| Compound | Symmetry | System | Theory | Remark | Result |
|---|---|---|---|---|---|
| ordered InCl₀.₂₅I₀.₇₅ | Cmmm | cadmium incorporated on the indium sublattice (Cd_{In}) (next to 1 Cl and 5 I), substitution level 1/16 | HSE06 | - | net spin magnetic moment per cell 1 μ_B; largest single-site spin moment (m_max) 0.349 μ_B |
| FeCo14Ge | P4/mmm | neutral O interstitial, 32-atom cell | HSE03 | - | net spin magnetic moment per cell 56.66 μ_B; largest single-site spin moment (m_max) 3.282 μ_B |
| ordered BaSe₁.₅S₀.₅ | P1 | nitrogen incorporated on the sulfur sublattice (N_{S}), dopant: N, 25% | optPBE-vdW | - | net spin magnetic moment per cell 1 μ_B; largest single-site spin moment (m_max) 0.441 μ_B |
| Ba₄NiO₆ | R3̄c | neutral nickel self-interstitial (Niᵢ), periodic cell with 44 atoms | r2SCAN0 | - | net spin magnetic moment per cell 4 μ_B; largest single-site spin moment (m_max) 1.630 μ_B |
| CsFe₂S₃ | C2/m | neutral iron vacancy (V_{Fe}), periodic cell with 24 atoms | r2SCAN | - | net spin magnetic moment per cell 2 μ_B; largest single-site spin moment (m_max) 2.915 μ_B |
| NaCa3RuO6 | R-3c | Ir substituting for Ru, 1 in 4 | r2SCAN+rVV10 | not the ground state | net spin magnetic moment per cell 11 μ_B; largest single-site spin moment (m_max) 1.745 μ_B |
| CdSnGe₂O₇ | Imma | copper incorporated on the cadmium sublattice (Cu_{Cd}), substitution level 1/4 | BEEF-vdW | - | net spin magnetic moment per cell 1 μ_B; largest single-site spin moment (m_max) 0.588 μ_B |
| YSc2Ga3N6 | C2/m | neutral Ga vacancy (site 1 of 2), 36-atom cell | LDA | doubtful | net spin magnetic moment per cell 0.223 μ_B; largest single-site spin moment (m_max) 0.016 μ_B |
| CsFeS₂O₈ | P3̄ | neutral sulfur vacancy (V_{S}), periodic cell with 36 atoms | LDA | not the ground state | net spin magnetic moment per cell 15 μ_B; largest single-site spin moment (m_max) 4.126 μ_B |
| SnGe3Te4 | Pm | B substituting for Ge (site 2 of 3), 1 in 12 | DD-RSH-CAM | - | net spin magnetic moment per cell 1 μ_B; largest single-site spin moment (m_max) 0.239 μ_B |
| anatase TiO2 | I41/amd | Gd substituting for Ti, 1 in 10 | PBEsol | - | net spin magnetic moment per cell 6 μ_B; largest single-site spin moment (m_max) 6.729 μ_B |
| ordered Rb₂S₀.₅Se₀.₅ | R3̄m | barium incorporated on the rubidium sublattice (Ba_{Rb}) (10-fold site), substitution level 1/16 | r2SCAN | doubtful: the moment doesn't fit the electron count, so bands are partly filled on this k-mesh | net spin magnetic moment per cell 0.750 μ_B; largest single-site spin moment (m_max) 0.049 μ_B |
| tetragonal PbTiO3 | P4mm | Ga substituting for Pb, 16.7% Ga | PBEsol | - | net spin magnetic moment per cell 0.998 μ_B |
| ZnO | F-43m | Ru substituting for Zn, 1 in 16 | WC | doubtful: the moment doesn't fit the electron count, so bands are partly filled on this k-mesh | net spin magnetic moment per cell 4.406 μ_B; largest single-site spin moment (m_max) 2.924 μ_B |
| In3Se2S | P3m1 | neutral In vacancy (site 1 of 6), 36-atom cell | r2SCAN+D3(BJ)-ATM | doubtful: the moment doesn't fit the electron count, so bands are partly filled on this k-mesh | net spin magnetic moment per cell 0.556 μ_B; largest single-site spin moment (m_max) 0.071 μ_B |
| spinel ZnGa₂O₄ | Fd3̄m | tungsten incorporated on the zinc sublattice (W_{Zn}), substitution level 1/4 | r2SCAN | doubtful: the moment doesn't fit the electron count, so bands are partly filled on this k-mesh | net spin magnetic moment per cell 3.375 μ_B; largest single-site spin moment (m_max) 1.668 μ_B |